CrNi3Rh12 (space group P4/mmm) by r2SCAN → Js 0.31 T, spin polarization at EF -30 %
TlTaWO₆ (space group Ima2, #46) by r2SCAN → Vzz at the Tl nucleus 9.16 ×10²¹ V/m², EFG asymmetry parameter η at the Tl site 0.13, Vzz at the Ta nucleus -10.9 ×10²¹ V/m², EFG asymmetry parameter η at the Ta site 0.58, magnitude of the Ta quadrupole coupling constant 832 MHz, position of the highest-frequency peak in the tantalum NQR spectrum 172 MHz
ZrTiGe (space group P-62m, #189) by r2SCAN → mean Bader effective charge QB of Zr 1.17 e, mean Bader effective charge QB of Ti 0.94 e, mean Bader effective charge QB of Ge -2.10 e
Hf₅C₄O (space group C2/m, #12) by r2SCAN → stiffness matrix element C11 469 GPa, stiffness matrix element C12 122 GPa, stiffness matrix element C13 121 GPa, stiffness matrix element C22 498 GPa, stiffness matrix element C23 110 GPa, stiffness matrix element C33 484 GPa
Hf₄IrAg (space group P4/mmm, #123) by r2SCAN → Hf 5d partial density of states at the Fermi level per eV per Hf atom 0.43, Ir 5d partial density of states at the Fermi level per eV per Ir atom 0.63, Ag 4d partial density of states at the Fermi level per eV per Ag atom 0.050
Y₈SbP₃Te₄ (space group R-3m, #166) by r2SCAN+rVV10 → C_abs/V of a small sphere in water (400–700 nm) 11 μm²/μm³, C_abs/V of a small sphere in water (700–1350 nm) 14 μm²/μm³
Ca₂Rh₄SnSb₃ (space group P-4m2, #115) by r2SCAN (remark: metallic, and in good metals electrons carry most of the heat) → B/G ratio 3.55, vl 4.44 km/s, transverse elastic wave velocity vt 2.01 km/s, vm 2.26 km/s, Debye temperature 244 K, lower limit of lattice thermal conductivity 0.62 W/(m·K)
FeRh₆Al₅ (space group Cmmm, #65) by r2SCAN → Vzz at the Fe nucleus 0.56 ×10²¹ V/m², EFG asymmetry parameter η at the Fe site 0.01
MgRhAu (space group Cmcm, #63) by HSE06 → calculated bandgap 0.00 eV
K₄Np₃ZrS₈ (space group R-3m, #166) by HSE06 → calculated bandgap 0.37 eV
MnSO₄ (space group C2/c, #15) by r2SCAN+U shifted to the HSE06 gap → direct optical absorption onset E_onset at 1 μm⁻¹ 5.71 eV, calculated absorption onset energy minus bandgap 0.61 eV, direct optical absorption onset E_onset at 10 μm⁻¹ 7.19 eV, α at 589 nm (direct transitions only) 0.00 per μm, limiting efficiency of a 0.5-micrometre-thick solar cell based on the direct absorption spectrum 0.0 %
C-type Nd₂O₃ by r2SCAN → stiffness matrix element C11 189 GPa, stiffness matrix element C12 105 GPa, stiffness matrix element C44 60.6 GPa
Ni2Pt3 (space group P-1) by r2SCAN → average atomic basin volume of nickel from Bader analysis 10.2 Å3, average atomic basin volume of platinum from Bader analysis 16.0 Å3
Sr₈InBi₅ (space group I-4, #82) by r2SCAN+rVV10 → shortest Sr–Bi bond length 3.34 Å, shortest Sr–In bond length 3.50 Å
SrCaMnO₄ (space group I4mm, #107) by r2SCAN+U → energy above the hull (EAH) 18 meV per atom, volumetric mass density 4.81 g/cm^3
Cu₅Ge₂S₇ (space group C2, #5) by r2SCAN → (ρλ)_max (worst transport axis) 52.3 ×10⁻¹⁶ Ω m²